{"compound": "BaSrTi₂O₆", "space_group": "#25", "system": "at a pressure of 6 GPa", "method": "PBEsol", "longest Ba bond length in the first coordination shell [Å]": 2.808, "relative change in volume ΔV/V0 [%]": -3.459}
{"compound": "Ba₂ZrTiO₆", "space_group": "#38", "system": "+3% equibiaxial strain in (001)", "method": "PBEsol", "longest Ba bond length in the first coordination shell [Å]": 3.023, "(001) out-of-plane strain [%]": -1.867}
{"compound": "BaNiF₄", "space_group": "#36", "system": "-1.5% [100] uniaxial strain", "method": "PBEsol", "longest Ba bond length in the first coordination shell [Å]": 2.776, "mean strain normal to the load axis [%]": 0.679}
{"compound": "BaSr2Ti3O9", "space_group": "Cmmm", "method": "PBEsol", "longest Ba bond length in the first coordination shell [Å]": 2.828}